When tetragonal Ir2HfSc (I4/mmm) is calculated with r²SCAN, the D(E_F) with spin-orbit interaction is 0.37 per eV per atom and the atomisation energy per atom including spin-orbit effects is 6.76 eV atom⁻¹.
When tetragonal Rh2CsAs2 (I4/mmm) is calculated with r²SCAN, the density of states at the Fermi energy is 0.29 per eV per atom.
We ran r²SCAN+U on orthorhombic Sn2CoF11 (Ibam) and found that its Co 3d electron count per atom (filled states) is 6.6, its barycentre of the filled part of the Co 3d band referenced to the valence band edge E_v is -5.08 eV, its Sn 5s electron count per atom (filled states) is 0.5, its barycentre of the filled part of the Sn 5s band referenced to the valence band edge E_v is -6.29 eV, its Sn 5p electron count per atom (filled states) is 0.6 and its barycentre of the filled part of the Sn 5p band referenced to the valence band edge E_v is -3.78 eV.
We ran r²SCAN on La2NiRh4Sn3 (P-4m2) and found that its Rh 4d electron count per atom (filled states) is 8.5, its barycentre of the filled part of the Rh 4d band referenced to the Fermi energy is -2.42 eV, its Sn 5s electron count per atom (filled states) is 1.3, its barycentre of the filled part of the Sn 5s band referenced to the Fermi energy is -8.00 eV, its Sn 5p electron count per atom (filled states) is 2.6 and its barycentre of the filled part of the Sn 5p band referenced to the Fermi energy is -3.10 eV.
We ran HSE on rhombohedral Cu4GeP10 (R3m) and found that its theoretical bandgap is 0.7 eV.
We ran r²SCAN+rVV10 shifted to the HSE06 gap on monoclinic C4H14CoN2O6P2 (C2/c) and found that its static refractive index n(0) is 1.54, its electronic part of the relative permittivity (ε_el) is 2.37, its optical constant n at 589 nm is 1.55, its birefringence Δn at long wavelengths is 0.021, its birefringence (λ = 589 nm) is 0.022 and its Abbe coefficient is 81.
We ran r²SCAN+rVV10 on triclinic C16H10N2OS (P-1) and found that its C24 is 3.7 GPa, its C25 is 1.0 GPa, its C26 is 3.0 GPa, its C34 is 2.2 GPa, its C35 is -2.4 GPa and its C36 is -2.4 GPa.
When triclinic C2H9N4O5P (P-1) is calculated with r²SCAN+rVV10, the C44 is 4.5 GPa, the C55 is 4.9 GPa, the C66 is 13.8 GPa, the C14 is 3.1 GPa, the C15 is 2.2 GPa and the C16 is 7.2 GPa.